Formula	Method	Remark	Bond dissociation enthalpy at 298 K [kJ/mol]	Gibbs energy of reaction at 298 K and 1 bar [kJ/mol]	Gibbs energy of reaction at 500 K and 1 bar [kJ/mol]	Gibbs energy of reaction at 700 K and 1 bar [kJ/mol]
the gas-phase reaction Zr(NMe2)3(NEtMe) → Zr(NMe2)2(NEtMe) + NMe2	ωB97M-V//PBE0-D3(BJ)	not checked against measurements	373.3	314	273	233